First-principles data

crystal; space group; system; functional; result
wurtzite GaN; P63mc; Li on Ga's site next to Mn on Ga's site, charge -1, Cs symmetry, local vibrational mode: the 3rd highest of 7, mostly of atoms other than the defect's Li, in a phonon gap; r2SCAN; "share of the mode's kinetic energy (on an N 2.02 Å from the defect's Li) 0.31; share of the mode's kinetic energy (on an N 2.00 Å from the defect's Li) 0.13; share of the mode's kinetic energy (on a nearby N) 0.12; share of the mode's kinetic energy (on an N 1.99 Å from the defect's Li) 0.11; share of the mode's kinetic energy (on the defect's Li) 0.05"
4H-SiC; P63mc; C on Si's site next to C on Si's site, 4H polytype, charge +1, C1 symmetry, local vibrational mode: the 5th highest of 5, in a phonon gap; r2SCAN; "share of the mode's kinetic energy (on a C 1.68 Å from the defect's C) 0.38; share of the mode's kinetic energy (on a C 1.69 Å from the defect's C) 0.22; share of the mode's kinetic energy (on the defect's C with the longer distance to its nearest C) 0.14"